Calculated properties

AgCsC2 [P42/mmc], point defect As_C, 1 of 16 replaced | DD-RSH-CAM | calculated energy separation between the highest filled and lowest empty states: 2.138 eV | net spin magnetisation per cell: 1 μ_B | maximum local spin moment: 0.393 μ_B
2H-tungsten(IV) telluride, point defect Au_W, 1 of 8 replaced | HSE06 | calculated energy separation between the highest filled and lowest empty states: 0.000 eV
Al5Ga3P5As3 [Cm], point defect V_P[0] (site 4 of 5), simulation box of 32 atoms | HSE06 | calculated energy separation between the highest filled and lowest empty states: 0.000 eV
Sn5Ge4Si7 [Pm] | LDA | calculated energy separation between the highest filled and lowest empty states: 0.000 eV
GaInPSb [P-4m2], point defect As_Sb (next to 4 Ga), 1 of 8 replaced | r2SCAN | calculated energy separation between the highest filled and lowest empty states: 0.114 eV
epsilon-InSe [P-6m2], Re substituting for In (site 2 of 2), 1 in 16 | r2SCAN+D3(BJ) (remark: doubtful) | calculated energy separation between the highest filled and lowest empty states: 0.338 eV
Al2InBP4 [Pm], point defect Sn_P (site 4 of 4), 1 of 16 replaced | r2SCAN+rVV10 | calculated energy separation between the highest filled and lowest empty states: 0.000 eV
perovskite Mn2CrSbO6, point defect V_Mn[0], simulation box of 40 atoms | HSE06 (remark: not the ground state) | calculated energy separation between the highest filled and lowest empty states: 1.541 eV | net spin magnetisation per cell: 45 μ_B | maximum local spin moment: 4.405 μ_B